First-principles data

r2SCAN gives Y₂FeIrGa₄ in Amm2 (remark: not the ground state) a N(E) within ~0.4 eV of EF of 0.515 states/eV per atom, a spin polarization P close to the Fermi level of -23.03 % and a largest local spin magnetic moment μ_spin of 2.678 Bohr magnetons.

r²SCAN+rVV10 predicts that a neutral copper-on-iron antisite in FePtPdCu in I4̄m2 (32-site supercell, all Δμ = 0 relative to the elemental phases) has a formation enthalpy of 0.43 eV.

PBEsol+DMFT gives a neutral vacancy on the iron sublattice (12-fold site) in Fe₇GaN₂ in Fm3̄m (40-atom simulation cell) a largest paramagnetic-state d-shell local moment at long times of 2.727 Bohr magnetons and a maximum short-time (τ = 0) d-shell moment of 2.901 Bohr magnetons.

HSE06 predicts that LaGa₂Si₂ in P3̄m1 has a calculated band gap Eg of 0.00 eV.

PBEsol gives a neutral vacancy on the gallium sublattice (next to 2 P and 2 Sb) in InGaPSb in Pmm2 (32-site supercell, all Δμ = 0 relative to the elemental phases) (remark: doubtful) a formation enthalpy of 2.02 eV.

PBEsol gives a neutral vacancy on the antimony sublattice (site 3 of 3) in a sheet of BiSb₃SeTe₅ (20-atom simulation cell) a height difference Δz between the highest and lowest atoms of 7.420 Å, an average outward breathing displacement of the defect's nearest neighbours of -0.474 Å and a largest displacement of a host atom of 2.392 Å.

vdW-DF-cx gives K2TaNbO6 in Fm-3m a volume of 12.9 Å^3/atom.

LDA gives a (110)-oriented surface of CoGaGe in F4̄3m (7.9 Å thick) a calculated band gap Eg of 0.00 eV.

optB88-vdW gives oxygen incorporated on the nitrogen sublattice in V₄CP₂N in P3̄m1 (1 out of 4) a N(E) within ~0.4 eV of EF of 0.652 states/eV per atom.

AM05 gives a (010)-oriented surface of Zr₂VCN₂ in Imm2 (6.7 Å thick) (remark: doubtful: it includes the strain energy of another functional's geometry) a γ_surf of 1.39 J/m^2.

r2SCAN gives lutetium incorporated on the scandium sublattice (site 1 of 2) in cubic Sc₂O₃ in Ia3̄ (1 out of 16) a ΔE_sub of 0.18 eV.

r²SCAN+SOC predicts that a neutral arsenic-on-nitrogen antisite in In₂Al₂NAs₃ in Amm2 (32-atom simulation cell) has a N(E) within ~0.4 eV of EF of 0.089 states/eV per atom.

r²SCAN+rVV10 predicts that Cl substituting for Se (next to 3 Ti) in TiSn2S2Se4 in P-3m1 (1 in 16) (remark: doubtful) has a total spin magnetic moment of the cell of 1 Bohr magnetons.

PBEsol gives a neutral hafnium-on-titanium antisite in HfTi₂Zn₃ in P4/mmm (24-site supercell, all Δμ = 0 relative to the elemental phases) a formation enthalpy of 0.07 eV.

PBEsol gives a neutral vacancy on the potassium sublattice in KNaSmNbO₅ in P4/nmm (36-atom simulation cell) an average outward breathing displacement of the defect's nearest neighbours of 0.122 Å and a largest displacement of a host atom of 0.123 Å.

PBEsol gives a (101)-oriented surface of Hf₂MnB₂ in P4/mbm (8.7 Å thick) a net magnetic moment μ of 0.20 μB/atom.

PBEsol predicts that a neutral vacancy on the titanium sublattice in Ti₆Rh₇Al₁₆ in Fm3̄m (29-site supercell, all Δμ = 0 relative to the elemental phases) has a formation enthalpy of 2.70 eV.

PBEsol predicts that a neutral palladium-on-gold antisite in Pd₂AuSn in P4/mmm (32-atom simulation cell) has a N(E) within ~0.4 eV of EF of 0.490 states/eV per atom.

BEEF-vdW predicts that PbAtI in Cm has a formation energy per atom of -0.86 eV per atom.

HSE06 gives the (0001) surface of Cr3N2 in R-3c (4.7 Å film) a N(E) within ~0.2 eV of EF of 0.513 states/eV per atom.

PBEsol predicts that a film with its surfaces parallel to the (110) planes of Ti₂MoAl (slab thickness of about 14 Å) has a N(E) within ~0.2 eV of EF of 0.959 states/eV per atom.

TASK gives a (001)-oriented surface of CsHS₂O₇ in P1̄ (8.6 Å thick) (remark: doubtful) a calculated Eg^dir of 7.383 eV.

BLYP gives a neutral vacancy on the aluminum sublattice in HAlSO₅ in C2/c (32-atom simulation cell) a total spin magnetic moment of the cell of 2.998 Bohr magnetons and a largest local spin magnetic moment μ_spin of 0.566 Bohr magnetons.

r²SCAN+rVV10 predicts that a (100)-oriented surface of La₂FeAlO₆ in I4/m (5.4 Å thick) (remark: not the ground state) has a net magnetic moment μ of 0.50 μB/atom.